Q: What does DFT (r2SCAN) give for La₄Sr₃O₉ (#9) (remark: signs depend on the cell's orientation)?
A: The optical-phonon contribution to the Pockels tensor element r11 is 2.95 pm/V, the optical-phonon contribution to the Pockels tensor element r13 is -2.08 pm/V, the optical-phonon contribution to the Pockels tensor element r33 is 1.36 pm/V, the optical-phonon contribution to the Pockels tensor element r31 is -0.67 pm/V, the optical-phonon contribution to the Pockels tensor element r62 is -0.46 pm/V and the optical-phonon contribution to the Pockels tensor element r21 is -0.43 pm/V.

Task: estimate the r2SCAN and r2SCAN+rVV10 result for zirconium tungsten molybdate (#156) (remark: signs depend on the cell's orientation).
Answer: optical-phonon contribution to the Pockels tensor element r22 0.62 pm/V, optical-phonon contribution to the Pockels tensor element r51 0.66 pm/V, optical-phonon contribution to the Pockels tensor element r13 0.23 pm/V and optical-phonon contribution to the Pockels tensor element r33 0.00 pm/V

Q: What does DFT (r2SCAN) give for AlGaMgS₄ (#82) (remark: signs depend on the cell's orientation)?
A: The optical-phonon contribution to the Pockels tensor element r41 is 0.25 pm/V, the optical-phonon contribution to the Pockels tensor element r63 is -0.18 pm/V, the optical-phonon contribution to the Pockels tensor element r51 is -0.16 pm/V and the optical-phonon contribution to the Pockels tensor element r13 is 0.05 pm/V.

Task: estimate the r2SCAN and r2SCAN+rVV10 result for In2Te2S (Imm2) (remark: signs depend on the cell's orientation).
Answer: optical-phonon contribution to the Pockels tensor element r51 6.55 pm/V, optical-phonon contribution to the Pockels tensor element r13 1.20 pm/V, optical-phonon contribution to the Pockels tensor element r23 -0.19 pm/V, optical-phonon contribution to the Pockels tensor element r42 0.58 pm/V and optical-phonon contribution to the Pockels tensor element r33 0.19 pm/V

Task: estimate the r2SCAN and r2SCAN+rVV10 result for MoW₃Se₂S₆ (#156) (remark: signs depend on the cell's orientation).
Answer: optical-phonon contribution to the Pockels tensor element r33 0.01 pm/V, optical-phonon contribution to the Pockels tensor element r51 0.00 pm/V, optical-phonon contribution to the Pockels tensor element r13 0.00 pm/V and optical-phonon contribution to the Pockels tensor element r22 -0.01 pm/V

Q: What does DFT (r2SCAN) give for Pb₂BO₃Br (#150) (remark: signs depend on the cell's orientation)?
A: The optical-phonon contribution to the Pockels tensor element r11 is 1.80 pm/V and the optical-phonon contribution to the Pockels tensor element r41 is 0.36 pm/V.

Q: What does DFT (r2SCAN) give for Cu₂Bi₂O₂SeS (#99) (remark: signs depend on the cell's orientation)?
A: The optical-phonon contribution to the Pockels tensor element r33 is 4.46 pm/V, the optical-phonon contribution to the Pockels tensor element r13 is 1.87 pm/V and the optical-phonon contribution to the Pockels tensor element r51 is 1.14 pm/V.

Q: What does DFT (r2SCAN) give for IrPS (#198) (remark: signs depend on the cell's orientation)?
A: The optical-phonon contribution to the Pockels tensor element r41 is -0.05 pm/V.

Q: What does r2SCAN and r2SCAN+rVV10 give for SnCdAg₂S₄ (#7) (remark: signs depend on the cell's orientation)?
A: The optical-phonon contribution to the Pockels tensor element r11 is -2.10 pm/V, the optical-phonon contribution to the Pockels tensor element r21 is 1.43 pm/V, the optical-phonon contribution to the Pockels tensor element r62 is 1.08 pm/V, the optical-phonon contribution to the Pockels tensor element r31 is 1.39 pm/V, the optical-phonon contribution to the Pockels tensor element r53 is 1.02 pm/V and the optical-phonon contribution to the Pockels tensor element r23 is 0.13 pm/V.

Task: estimate the r2SCAN and r2SCAN+rVV10 result for ZnInAlTe3Se (P1) (remark: signs depend on the cell's orientation).
Answer: optical-phonon contribution to the Pockels tensor element r63 1.18 pm/V, optical-phonon contribution to the Pockels tensor element r41 0.11 pm/V, optical-phonon contribution to the Pockels tensor element r52 0.14 pm/V, optical-phonon contribution to the Pockels tensor element r23 -0.53 pm/V, optical-phonon contribution to the Pockels tensor element r42 0.09 pm/V and optical-phonon contribution to the Pockels tensor element r43 -0.24 pm/V

Q: What does DFT (r2SCAN) give for Ag₂B₂Se₃S (#5) (remark: signs depend on the cell's orientation)?
A: The optical-phonon contribution to the Pockels tensor element r63 is -1.01 pm/V, the optical-phonon contribution to the Pockels tensor element r32 is -0.33 pm/V, the optical-phonon contribution to the Pockels tensor element r43 is 0.01 pm/V, the optical-phonon contribution to the Pockels tensor element r61 is 0.68 pm/V, the optical-phonon contribution to the Pockels tensor element r12 is 0.39 pm/V and the optical-phonon contribution to the Pockels tensor element r52 is -0.26 pm/V.

Task: estimate the r2SCAN and r2SCAN+rVV10 result for aluminum antimonide (remark: signs depend on the cell's orientation).
Answer: optical-phonon contribution to the Pockels tensor element r41 0.60 pm/V

Q: What does r2SCAN and r2SCAN+rVV10 give for hexagonal lithium iodide (remark: signs depend on the cell's orientation)?
A: The optical-phonon contribution to the Pockels tensor element r33 is 1.23 pm/V, the optical-phonon contribution to the Pockels tensor element r13 is -0.48 pm/V and the optical-phonon contribution to the Pockels tensor element r51 is -0.40 pm/V.

Q: What does r2SCAN and r2SCAN+rVV10 give for TeSe₃O (#1) (remark: signs depend on the cell's orientation)?
A: The optical-phonon contribution to the Pockels tensor element r11 is 7.71 pm/V, the optical-phonon contribution to the Pockels tensor element r32 is 9.17 pm/V, the optical-phonon contribution to the Pockels tensor element r42 is 10.6 pm/V, the optical-phonon contribution to the Pockels tensor element r22 is 4.99 pm/V, the optical-phonon contribution to the Pockels tensor element r43 is 2.45 pm/V and the optical-phonon contribution to the Pockels tensor element r62 is 2.24 pm/V.